DFT results

palladium copper germanide (Pd6Cu2Ge) (space group #12), (001) facet, 15.4 Å thin film
functional: DFT (PBEsol)
work function: 4.63 eV

TaZn7 intermetallic (space group #225), Hg_Zn (next to 12 Zn), on 1 of 28 sublattice sites
functional: r2SCAN+SOC
substitution energy: 0.45 eV

Ni4CuAl5 intermetallic (space group #123), (110) facet, 8.2 Å thin film
functional: HSE12
remark: doubtful: it includes the strain energy of another functional's geometry
surface energy: 1.68 J/m²

Tl2Cr2PbO8 (space group R-3m)
functional: MS-B86bl
calculated widest gap near the Fermi level: 2.212 eV
calculated gap between filled and empty levels: 2.212 eV

Na3As-type Na3P, (10-10) facet, 4.3 Å thin film
functional: DFT (r2SCAN)
surface energy: 0.53 J/m²

Zr2CoRuSi2 (space group C2/m)
functional: DFT (PBEsol)
remark: doubtful: it relaxed to a cell whose proportions differ from the given one's by over 8%
volume: 15.1 Å³ per atom

tantalum molybdenum carbide (Ta3Mo3C4) (space group #99), (110) facet, 4.4 Å thin film
functional: r2SCAN+SOC
density of states within about 0.2 eV of the Fermi level: 0.365 states/eV per atom

SnGeN2 (space group #46)
functional: DFT (PBEsol)
mean electronic relative permittivity: 10.35
long-wavelength refractive index (mean over directions): 3.216